Within TPSS, Cd2V2O7 (cadmium pyrovanadate) [Fd-3m] is found to have a CBM effective mass of 0.70 m0.
Within WC, GaScO3 (gallium scandium oxide) [R3m] is found to have a CBM effective mass of 0.28 m0.
Within r2SCAN+D4, GaB7N8 [Imm2] is found to have a CBM effective mass of 0.63 m0.
La2YLuO6 (lanthanum yttrium lutetium oxide) [P3m1] (-3% equibiaxial strain in (0001)) was studied in DFT-PBE, where its CBM effective mass equals 1.62 m0.
Within PBE+D3(BJ), Cd2SSe [P3m1] (+2.25% equibiaxial strain in (11-20)) is found to have a CBM effective mass of 0.10 m0.
SnSi5 (tin silicide) [Imm2] was studied in BLYP, where its CBM effective mass equals 0.29 m0.
CsCl-type TlBr [Pm-3m] was studied in DFT-PBEsol, where its CBM effective mass equals 0.18 m0. Measurements on it find an electron mass of 0.5 m_e (cubic, polaron).
Within TPSS, SnSrTi2O6 (tin strontium titanium oxide) [Amm2] (remark: doubtful) is found to have a CBM effective mass of 1.35 m0.
Within GLLB-SC, half-Heusler TaFeSb [F-43m] (+0.5% biaxial strain in the (001) plane) (remark: doubtful) is found to have a CBM effective mass of 0.37 m0.
Within GLLB-SC, In2AlP3 (indium aluminum phosphide) [P3m1] (under uniaxial strain of -0.8% in the [0001] direction) is found to have a CBM effective mass of 0.13 m0.
Within DFT-r2SCAN, YNbO4 [P-4m2] (remark: doubtful) is found to have a CBM effective mass of 0.69 m0.
TiC2O6 [C2] was studied in MS2 (remark: doubtful), where its CBM effective mass equals 4.13 m0.
Within DFT-PBE, Sr2HfTiO6 [I4/m] (+1% uniaxial strain along [110]) (remark: doubtful) is found to have a CBM effective mass of 0.80 m0.
double perovskite LiSr2ReO6 [Fm-3m] (+1% uniaxial strain along [111]) was studied in r2SCAN+SOC, where its CBM effective mass equals 1.03 m0.
β-tin monoselenide was studied in rev-vdW-DF2 (remark: doubtful: the gap is so narrow that the bands may be inverted), where its CBM effective mass equals 0.20 m0.
Within DFT-PBE, Pb4GeSeTe4 [R3m] is found to have a CBM effective mass of 0.12 m0.